Calculated properties

[PET-OMAD-S (machine-learned potential)] STl₂ (P3̄m1, trigonal), fixed Tl₂Se cell (remark: doubtful: a control may not isolate what it is meant to, or may not be quite as described): bulk modulus = 14 GPa
[r2SCAN meta-GGA] AlAu₄Ga₃Te₈ (P1, triclinic), fixed Ag₄AlGa₃Te₈ cell: theoretical smallest direct gap = 0.708 eV
[r2SCAN meta-GGA] O₅Sc₂Ti (Cmcm, orthorhombic), +2.4% biaxial strain in (001), no Poisson relaxation (remark: doubtful): mean electron mass = 4.16 electron masses
[N12] ClLaO₄Sb₂ (P4/mmm, tetragonal): volume = 16.3 Å³ per atom